- Sc6BTe5 in C2/m: DFT-r2SCAN elastic constant (C46) 1.5 GPa
- Ti2PtGa2 in P4/mbm: DFT-r2SCAN electrons per atom (filled shells, Ti 3d) 2.9, band centre from the Fermi level (filled shells, Ti 3d) -1.65 eV, electrons per atom (filled shells, Pt 5d) 8.9, band centre from the Fermi level (filled shells, Pt 5d) -3.87 eV, electrons per atom (filled shells, Ga 4s) 1.1, band centre from the Fermi level (filled shells, Ga 4s) -7.34 eV
- NbMnB4 in Pbam: DFT-r2SCAN volume 8.5 Å³/atom
- TiFe12 in I4/mmm: DFT-r2SCAN (remark: metallic, and in good metals electrons carry most of the heat) bulk over shear modulus 2.26, longitudinal sound speed 5.82 km/s, transverse sound speed 3.07 km/s, mean sound speed 3.43 km/s, Debye temperature 439 K, minimum lattice thermal conductivity 1.2 W/(m K)
- Mn3GaC2 in P63/mmc: DFT-r2SCAN interband ε2 (0.5 eV) 56, interband ε2 (0.75 eV) 28, interband ε2 (1 eV) 23, interband ε2 (1.25 eV) 23, interband ε2 (1.5 eV) 23, interband ε2 (2 eV) 25
- Pd2PtSn in F-43m: DFT-r2SCAN nearest neighbours (Pd–Pd) 2.76 Å, nearest neighbours (Pd–Pt) 2.76 Å, nearest neighbours (Pd–Sn) 2.76 Å
- Sr8IrPd2 in C2/m: r²SCAN+rVV10 formation energy -0.21 eV/atom
- KCaIrH6 in F-43m: r²SCAN shifted to the HSE06 gap refractive index at long wavelengths 1.90, electronic permittivity 3.62, refractive index at 589 nm 1.95, Abbe number 30, onset of direct absorption at 1 per μm 4.72 eV, calculated onset above band gap 0.13 eV
- NiCrV4O12 in P1: r²SCAN+U shifted to the HSE06 gap refractive index at 589 nm (at 36° from a) 2.21, refractive index at 589 nm (at 19° from b) 2.33, refractive index at 589 nm (at 11° from c) 2.59
- AuSbOS in P21: DFT-r2SCAN bulk over shear modulus 2.44, longitudinal sound speed 1.94 km/s, transverse sound speed 1.00 km/s, mean sound speed 1.12 km/s, Debye temperature 115 K, minimum lattice thermal conductivity 0.26 W/(m K)
- bismuth telluride in C2/m: GW (G₀W₀@r²SCAN) calculated band gap 0.55 eV [measured: Bi2Te3 (R-3m): band gap 0.13 eV (298 K)]
- CoRh5Ga4 in P4/mmm: DFT-r2SCAN electrons per atom (filled shells, Ga 4p) 2.1, band centre from the Fermi level (filled shells, Ga 4p) -4.74 eV